First-principles data

Sc₂GeS₅ (space group P1̄) was studied in r2SCAN+rVV10, where its theoretical Eg^dir equals 1.03 eV.

CsRbTe (space group P6̄2m) was studied in HSEsol, where its theoretical Eg^dir equals 2.34 eV, its theoretical electronic band gap Eg with SOC included equals 2.19 eV, its volumetric mass density equals 4.06 g cm⁻³ and its energy relative to competing phases equals -5 meV/atom.

Within r2SCAN+rVV10, Sc₂TiSnO₆ (space group P6₃/mcm) is found to have a theoretical Eg^dir of 2.31 eV.

Within r²SCAN, AuTaO₄ (space group P4₂/mcm) is found to have a theoretical Eg^dir of 1.92 eV.

Within r2SCAN+D4, As2TeSe2 (space group R3m) is found to have a theoretical Eg^dir of 0.77 eV.

Within r2SCAN+U, Ti₁₁V₁₃O₅₄ (space group P1̄) is found to have a theoretical Eg^dir of 1.23 eV.

LaCuSiTe₄ (space group P3₂) was studied in r2SCAN+rVV10, where its theoretical Eg^dir equals 0.97 eV.

cobaltous oxide (space group C2/m) was studied in r2SCAN+U, where its theoretical Eg^dir equals 2.23 eV.

NbVO₅ (space group Cm) was studied in r²SCAN, where its theoretical Eg^dir equals 2.24 eV.

In2VO5 (space group Pna21) was studied in r2SCAN+U, where its theoretical Eg^dir equals 1.15 eV.

Within HSE06, Mn₂Al₂O₇ (space group P2/m) is found to have a theoretical Eg^dir of 2.75 eV.

HoCCl₆ (space group P1̄) was studied in r2SCAN+rVV10 (remark: 4f levels left out), where its theoretical Eg^dir equals 4.33 eV.

MoCuAsS (space group R3m) was studied in HSE06, where its theoretical Eg^dir equals 1.69 eV.

Lu₂Zn₂O₅ (space group Pnma) was studied in r²SCAN, where its theoretical Eg^dir equals 2.33 eV.

Within HSE06, VSCl (space group Cc) is found to have a theoretical Eg^dir of 1.69 eV.

Within r2SCAN+rVV10, Fe₂ZrS₇ (space group Pmn2₁) is found to have a theoretical Eg^dir of 0.12 eV.

Within r2SCAN+rVV10, GaGeO₂ (space group C2/m) (ISPIN = 1) is found to have a theoretical Eg^dir of 2.44 eV.

Within r2SCAN+U, CsCe₂Cl₆ (space group C2) is found to have a theoretical Eg^dir of 0.24 eV.

Cs₃SmSb₂ (space group Pccm) was studied in HSE06 (remark: 4f levels left out), where its theoretical Eg^dir equals 1.37 eV and its theoretical electronic band gap Eg with SOC included equals 1.33 eV.

Within r2SCAN+rVV10, Cu₂TiO₃(SeO₃) (space group P1̄) is found to have a theoretical Eg^dir of 1.25 eV.

Cd₃TeO₅ (space group P2₁/c) was studied in r2SCAN+rVV10, where its theoretical Eg^dir equals 2.55 eV.

SrAlO₂F (space group Cc) was studied in r²SCAN, where its theoretical Eg^dir equals 4.46 eV.

Rb₂AuBi (space group Cmcm) was studied in HSE06, where its theoretical Eg^dir equals 1.49 eV and its theoretical electronic band gap Eg with SOC included equals 1.41 eV.

calcium metaborate (space group Pa3̄) was studied in HSE06, where its theoretical Eg^dir equals 8.29 eV.